Calculated properties

crystal	symmetry	case	functional	remark	result	experiment
CrMoN2	P-3m1, No. 164	ordering with P-3m1 symmetry, 62% of pairs unlike	SevenNet-l3i5 (machine-learned potential)	doubtful: the cells may differ in a second way, such as a distortion that only some of them made, so their differences needn't come from the stated change	average volume per atom 9.3 A^3/atom	-
TaNbN2	Pmm2, No. 25	(001)-plane biaxial strain: +1%	PET-OMat-S (machine-learned potential)	-	total energy per atom referenced to zero strain 5.010 meV atom⁻¹; mean biaxial stress (tension positive) 7.139 GPa	-
Li3Hg2SbO6	C2/m, No. 12	-	DFT (r2SCAN)	-	calculated lowest direct band-gap energy E_dir 1.422 eV	-
Fe5Co2Pd2Ni	Amm2, No. 38	uniaxially strained by -2% along [100]	MACE-MPA-0 (machine-learned potential)	-	total energy per atom referenced to zero strain 1.716 meV atom⁻¹; σ (uniaxial, tension positive) -2.267 GPa	-
NiGe	Pm-3m, No. 221	-	SCAN	-	near-Fermi-level density of states (DOS, window half-width ≈ 0.2 eV) 0.478 states/eV per atom; mean Fermi velocity ⟨vF⟩ 6.743 10⁵ m/s	-
Zr2Mo2InTe8	Imm2, No. 44	(001)-plane biaxial strain: -0.5%	DFT-PBEsol	-	magnetic moment per atom 0.00 μ_B/atom	-
calomel (HgCl)	-	(100)-plane biaxial strain: +1%	r2SCAN+D3(BJ)	doubtful	mean nearest-neighbour (NN) spacing 2.467 angstrom; minimum distance from Hg to its nearest neighbors 2.467 angstrom	-
Ba2PbSnO6	P4/mmm	-	DFT-PBEsol	-	ΔHf -2.03 eV per atom	-
CuCdS2	C2/m, No. 12	with the lattice vectors of CuZnS2	DFT-PBEsol	-	near-Fermi-level density of states (DOS, window half-width ≈ 0.2 eV) 0.314 states/eV per atom; mean Fermi velocity ⟨vF⟩ 5.820 10⁵ m/s	-
AlWN2	P-6m2, No. 187	-	PET-OMAD-S (machine-learned potential)	without LO-TO splitting	top zone-centre optical mode 704 1/cm	-
TiNiAl4	Amm2	-	DFT-PBEsol	-	a 3.820 angstrom; b 3.922 angstrom; c-axis lattice parameter 11.50 angstrom; mass density 4.134 g/cm3; mean nearest-neighbour (NN) spacing 2.579 angstrom; minimum distance from Ti to its nearest neighbors 2.716 angstrom	-
Fe4Co3Pt	P4/mmm, No. 123	-	DFT-PBE	-	magnetic moment per atom 2.10 μ_B/atom	-
Cu	-	-	revPBE	-	near-Fermi-level density of states (DOS, window half-width ≈ 0.2 eV) 0.309 states/eV per atom; mean Fermi velocity ⟨vF⟩ 10.83 10⁵ m/s; VRH shear modulus G 47.53 GPa; modulus of elasticity (Hill average) 126.7 GPa; C11 159.7 GPa; C12 110.2 GPa	shear modulus 46 GPa (298 K, annealed), Young's modulus 129.8 GPa (isotropic), C11 168.3 GPa (single crystal, 298 K), C12 122.1 GPa (fcc)
NbP	P63/mmc, No. 194	from an initial WZ structure	DFT-PBEsol	-	near-Fermi-level density of states (DOS, window half-width ≈ 0.2 eV) 0.497 states/eV per atom; VRH shear modulus G 41.48 GPa; modulus of elasticity (Hill average) 113.8 GPa; energy per atom referenced to the I41md structure 522.7 meV atom⁻¹; VRH Poisson's ratio 0.371	-
CsCl-type MnHg	Pm-3m	+3% biaxial strain in the (111) plane, other dimensions held	DFT-PBE	doubtful	total energy per atom referenced to zero strain 16.49 meV atom⁻¹	-
MoNbSi2	R-3m, No. 166	-	PET-OMat-S (machine-learned potential)	-	B0 141 GPa	-